Computed values

With MACE-MPA-0 (machine-learned potential), we obtain for monoclinic Nb$_{3}$Ni$_{8}$ in C2/m an incompressibility of 213 GPa.

Calculations on orthorhombic BaSr$_{2}$Zr$_{2}$SnO$_{9}$ in Cmmm with TPSS (remark: doubtful: it includes the strain energy of another functional's geometry) yield an enthalpy of mixing ΔH$_{mix}$ from the Cmmm end members Ba$_{3}$Zr$_{2}$SnO$_{9}$ and Sr$_{3}$Zr$_{2}$SnO$_{9}$ of 0.697 meV per atom.

With optB88-vdW, we obtain for a neutral Al vacancy defect ($\mathrm{Vac_{Al}}$) in tetragonal Th$_{2}$AlH$_{4}$ in I4/mcm (pure-element reservoirs, 42-atom supercell) (remark: doubtful: it includes the strain energy of another functional's geometry) a defect formation energy of 1.78 eV.

Calculations on monoclinic HfZrTaSe$_{6}$ in Cm with PBE+D3(BJ) yield a mean atomic volume of 23.0 Å³ per atom.

Calculations on monoclinic Mg$_{2}$Be$_{4}$PN$_{3}$ in Cm with DFT (PBEsol) yield an enthalpy of mixing ΔH$_{mix}$ from the P-3m1 end members MgBe$_{2}$N$_{2}$ and MgBe$_{2}$P$_{2}$ of 203.9 meV per atom.

With HSE06@PBE, we obtain for the ilmenite-type LiNbO$_{3}$(10-11) surface in R-3 (slab thickness = 17.3 Å) a computed smallest valence-to-conduction band gap at the same k-point of 5.616 eV. In experiments on bulk LiNbO3 (R3c), the smallest direct gap is 4.0 eV (single crystal, 298 K, direct transition).

Calculations on monoclinic YInScAlN$_{4}$ in Cm with DFT (PBE) yield a calculated density of 4.663 g/cc, a nearest-neighbor distance averaged over all atoms of 2.029 Å, a lattice constant a of 12.53 Å, a unit cell dimension b of 3.507 Å, a cell parameter along the c axis of 6.098 Å and a cell angle beta (conventional cell) of 118.1 degrees.

With rev-vdW-DF2, we obtain for tetragonal Nb$_{5}$Ge$_{3}$ a density of states within about 0.4 eV of the Fermi energy of 0.448 states/eV per atom.

With HSE06@PBE, we obtain for orthorhombic Ga$_{2}$AlAs$_{3}$ in Imm2 a computed band gap of 1.71 eV.

Calculations on the orthorhombic NbWO$_{4}$(100) surface in Cmmm (slab thickness = 10.4 Å) with PET-MAD-S 1.6 (machine-learned potential) yield a specific surface energy of 1.93 J m⁻².

With optB86b-vdW, we obtain for a sheet of tetragonal BiOBr in P4/nmm (1 layer) a CBM depth below vacuum of 4.94 eV.

Calculations on the alpha-CuInSe$_{2}$(110) surface (slab thickness = 6.1 Å) with DFT (PBE) yield a CBM depth below vacuum of 4.21 eV. In experiments on CuInSe2 (chalcopyrite, I-42d), the electron affinity is 4.58 eV (300 K).